Calculated properties

Compound & Symmetry & Theory & Result \\
\hline
AgO9Pu2Rb3 & P-3m1, no. 164 & r²SCAN+U & mean net atomic charge of Rb from Bader analysis 0.87 e; mean net atomic charge of Ag from Bader analysis 0.86 e; mean net atomic charge of Pu from Bader analysis 2.70 e; mean net atomic charge of O from Bader analysis -0.98 e \\
CoBi3 & P21/c & r²SCAN+rVV10 & incompressibility 31 GPa \\
Ag2BaSe2SiTe2 & C2, no. 5 & r²SCAN+rVV10 & theoretical direct band gap 0.39 eV; theoretical band gap with SOC 0.41 eV \\
Ca2Ge3MgZn4 & P-4m2, no. 115 & r2SCAN meta-GGA & reflectance at 450 nm 52 %; reflectance at 550 nm 51 %; reflectance at 633 nm 51 %; reflectance at 650 nm 51 % \\